Ca substituting for In in Al$_3$InAs$_4$ [P$\bar{4}$3m, #215] (atomically ordered alloy) was studied in HSE06 (remark: a further charge may be stable; not checked against measurements), where its most positive thermodynamically stable charge state equals 0.00 e and its lowest stable charge state q equals -1 e.